compound	symmetry	method	formation energy [eV/atom]
monoclinic FO4Sb3	Cc	r2SCAN+rVV10	-1.60
rhombohedral Ag6Ba12Ir	R-3	r²SCAN	-0.18
tetragonal LaOPPd	P4/nmm	r²SCAN	-2.10
rhombohedral Cl6K3MgNa	R-3c	r2SCAN+rVV10	-2.28
Ca4Au3Sn	Pmm2	r²SCAN	-0.79
rhombohedral CrMg2S8Ti3	R-3m	r²SCAN	-1.49
rhombohedral Cu4GaTe5	R3m	r2SCAN+rVV10	-0.12
monoclinic C16H10F4O2S2	C2/c	r2SCAN+rVV10	-0.31
hexagonal Co6Ge6U	P6/mmm	r²SCAN	-0.10
monoclinic Al2Mg2Zn3	C2/m	r²SCAN	0.01
monoclinic BaO18W6	C2/m	r2SCAN+U	-2.33
monoclinic Cs2CuF8	C2/m	r²SCAN	-1.80
hexagonal BiC2GeSc4	P-6m2	r²SCAN	-0.77
orthorhombic CaCuS2ScTe	Cmcm	r²SCAN	-1.58
orthorhombic AgCdO4Pb	Imma	r²SCAN	-0.79
triclinic NaP2Se6Y	P-1	r2SCAN+rVV10	-0.90
orthorhombic AlCuSr2	Amm2	r²SCAN	-0.11
SrIrAl3	Imma	r²SCAN	-0.62
monoclinic Ag2Au4Ca3	C2/m	r²SCAN	-0.61
monoclinic GaMoTi3	C2/m	r²SCAN	-0.27
monoclinic CCl6CsLa3	C2/m	r2SCAN+rVV10	-2.35
Ba2CaCl6	Immm	r2SCAN+rVV10	-2.91
orthorhombic CeCsHgS3	Cmcm	r2SCAN+rVV10	-1.52
monoclinic HoS4SiTl	P21/m	r2SCAN+rVV10	-1.36
orthorhombic BaCoLa2O5	Immm	r2SCAN+U	-3.03
NbSeO5	P1	r2SCAN+rVV10	-1.75
monoclinic Na4P4SiYb2	Cc	r²SCAN	-0.84
GeO2N	Pm	r2SCAN+rVV10	-1.29
rhombohedral CeGa8Pd3	R-3m	r²SCAN	-0.58
tetragonal Al3Cu2Pd	P4/mmm	r²SCAN	-0.44
orthorhombic BrMnO2Sr	Cmcm	r2SCAN+U	-2.45
monoclinic FeK3S3	P21/c	r2SCAN+rVV10	-1.20